intermetallic Ba$_6$Ag$_2$Zn (Fmmm, No. 69) by r²SCAN+rVV10 → ε″ (interband, 3 eV) 5.1, ε″ (interband, 5 eV) 3.3
LaRhTe (P63/mmc) by r²SCAN → ε″ (interband, 0.5 eV) 1.9, ε″ (interband, 0.75 eV) 3.5, ε″ (interband, 1 eV) 27, ε″ (interband, 1.25 eV) 19, ε″ (interband, 1.5 eV) 12, ε″ (interband, 2 eV) 15